RPBE//rev-vdW-DF2 gives H$_2$O on the (0001) surface of ruthenium precovered with 2.9 CH$_2$CHCH$_2$ species per nm² (slab area 1.02 × 10⁻¹⁴ cm² per cell) (remark: the same calculation in rev-vdW-DF2 missed its lab check on clean surfaces; it binds differently on the clean surface) a coverage-induced change in adsorption energy from the clean surface (positive if weaker) of 0.32 eV.

r2SCAN+rVV10//rev-vdW-DF2 gives HCO adsorbed on Rh(211) precovered with 1.7 (EtCp) per nm² (1.78 nm² cell) (remark: the same calculation in rev-vdW-DF2 missed its lab check on clean surfaces; the slab's lower magnetic state isn't used; the clean surface's cell may differ in width) a coverage-induced change in adsorption energy from the clean surface (positive if weaker) of 0.12 eV.

optB88-vdW//rev-vdW-DF2 predicts that MoO$_2$Br$_2$ on the (321) surface of molybdenum precovered with 7.2 CH$_3$ species per nm² (slab area 1.11 × 10⁻¹⁴ cm² per cell) (remark: the same calculation in rev-vdW-DF2 missed its lab check on clean surfaces; the layer rearranges into a higher form than its reference, and a lower one may exist; an adsorbed state may be short-lived; it may split as it lands; the search may have missed a lower arrangement of the layer) has a coverage-induced change in adsorption energy from the clean surface (positive if weaker) of 2.89 eV.

r2SCAN+rVV10//rev-vdW-DF2 predicts that AlI$_3$ adsorbed on the Al-terminated (001) face of θ-CuAl$_2$ after chlorine preadsorption to 8.2 atoms per nm² (slab area 1.46 × 10⁻¹⁴ cm² per cell) (remark: the same calculation in rev-vdW-DF2 missed its lab check on clean surfaces; the surface itself rearranges; the layer rearranges into a higher form than its reference, and a lower one may exist; an adsorbed state may be short-lived; it binds differently on the clean surface) has a coverage-induced change in adsorption energy from the clean surface (positive if weaker) of 1.16 eV.

r2SCAN+rVV10//rev-vdW-DF2 gives adsorbed SiH$_3$ on the Si-terminated (111) surface of C54-phase TiSi$_2$ at a C$_6$H$_6$ precoverage of 1.7 nm⁻² (slab area 1.82 × 10⁻¹⁴ cm² per cell) (remark: the same calculation in rev-vdW-DF2 missed its lab check on clean surfaces; the clean surface's cell may differ in width) a coverage-induced change in adsorption energy from the clean surface (positive if weaker) of -0.03 eV.

RPBE//rev-vdW-DF2 gives IrCl3 on Ir(111) with 7.8 preadsorbed Cl atoms per nm² (lateral cell area: 1.03 nm²) (remark: the same calculation in rev-vdW-DF2 missed its lab check on clean surfaces; the layer rearranges into a higher form than its reference, and a lower one may exist; an adsorbed state may be short-lived; it may split as it lands; the search may have missed a lower arrangement of the layer) a coverage-induced change in adsorption energy from the clean surface (positive if weaker) of 3.12 eV.

optB88-vdW//rev-vdW-DF2 gives atomic I adsorbed on Co/Si-terminated CoSi(100) precovered with 1.3 iPr-amd per nm² (1.56 nm² cell, iPr-amd: N,N'-diisopropylacetamidinate) (remark: the same calculation in rev-vdW-DF2 missed its lab check on clean surfaces; the clean surface's cell may differ in width) a coverage-induced change in adsorption energy from the clean surface (positive if weaker) of -0.08 eV.

optB88-vdW//rev-vdW-DF2 predicts that SiH$_2$I$_2$ on TaSi$_2$(10-12) with Si termination and an F precoverage of 15.7 per nm² (slab area 1.53 × 10⁻¹⁴ cm² per cell) (remark: the same calculation in rev-vdW-DF2 missed its lab check on clean surfaces; the surface itself rearranges; it may split as it lands; an adsorbed state may be short-lived; the layer has a lower arrangement that the search missed; the search may have missed a lower arrangement of the layer; may include a further rebuilding of the surface; it binds differently on the clean surface) has a coverage-induced change in adsorption energy from the clean surface (positive if weaker) of 0.44 eV.

r2SCAN+rVV10//rev-vdW-DF2 predicts that Ru(C6H6)(chd) adsorbed on Al-terminated RuAl(100) precovered with 16.1 H per nm² (1.61 nm² cell, chd: 1,3-cyclohexadiene) (remark: the same calculation in rev-vdW-DF2 missed its lab check on clean surfaces; it binds differently on the clean surface) has a coverage-induced change in adsorption energy from the clean surface (positive if weaker) of -1.30 eV.